Calculated properties

1. 4H-carborundum, pair made of interstitial C and P at the Si position, 4H polytype, charge 0, Cs symmetry, local vibrational mode: the 4th highest of 4, mostly of atoms other than the defect's C and P, in a phonon gap: r2SCAN (remark: its lab check passed, but had no case like this) harmonic vibrational frequency 656 1/cm, harmonic frequency with ¹³C substituted for ¹²C at the defect C atom 656 1/cm
2. OH-terminated a-MoO₃ (4.1 OH/nm²) as a model for molybdenum native oxide, reaction Ru(dmbd)(CO)3 → C9H9O3Ru* + H* (by C-H scission; Ru(dmbd)(CO)3 = tricarbonyl(2,3-dimethylbutadiene)ruthenium), cell footprint 1.46 nm²: rev-vdW-DF2//r²SCAN+rVV10 (remark: r2SCAN+rVV10 missed its lab check on barriers; an electron probably moves on adsorption; from a constrained structure, not a true saddle; one patch of a glass that a learned potential made) barrier height measured from the adsorbed state 1.46 eV